compound; symmetry; case; functional; result; lab value
Ta; Im-3m; -; PBEsol; "a 3.281 angstrom; density 17.02 g cm⁻³; avg. NN distance r_NN 2.841 angstrom; d_min(Ta–first shell) 2.841 angstrom; longest Ta bond length in the first coordination shell 2.841 angstrom"; a = 3.3 Å (bcc, bulk), density = 16.6 g/cm³ (bulk)
ordered InAl0.5Ga0.5O3; Cm; +1.6% biaxial strain in the (001) plane; PBEsol; "a 12.27 angstrom; unit cell dimension b 3.219 angstrom; c-axis lattice parameter 5.966 angstrom; density 6.015 g cm⁻³; avg. NN distance r_NN 1.926 angstrom; d_min(Ga–first shell) 1.848 angstrom"; -